Calculated properties

Crystal; System; Method; Remark; Minimum migration barrier over directions, relative to the bulk value [eV]; Migration barrier in the easiest direction minus the bulk's, plus the segregation energy [eV]
diffusion of the Al vacancy along the Σ5 (210)[001] symmetric tilt grain boundary in CsCl-type RuAl; -; r2SCAN meta-GGA; "not checked against measurements; not relaxed in its magnetic state"; -1.03; -2.06
diffusion of the Si self-interstitial along the Σ3 (111)[1-10] symmetric tilt grain boundary in fluorite NiSi2; -; DFT (PBEsol); "not checked against measurements; the defect's lowest form includes an antisite, and might come apart"; -0.19; -3.85
diffusion of the Co vacancy along the coincidence interface of B20 CoSi(001) with N-terminated TiN(111); surface cell ratio 6:15, misorientation 0°, ε1 = 1.5% and ε2 = -2.4% in TiN; RPBE; "the same calculation in r2SCAN missed its lab check; an idealized interface; not relaxed in its magnetic state; the saddle's electronic state is unsure; the interface was relaxed in a higher electronic state"; -1.24; -1.99
diffusion of the Si self-interstitial along the coincidence interface of Si-terminated CoSi2(111) with Ta-terminated WC-type TaN(0001); matched at 7:12 surface cells, rotated by 10.9°, TaN strained by -2.2% and -2.2%; RPBE; "the same calculation in r2SCAN missed its lab check; an idealized interface; may depend on the cell's width; the defect's lowest form includes an antisite, and might come apart"; -1.02; -1.96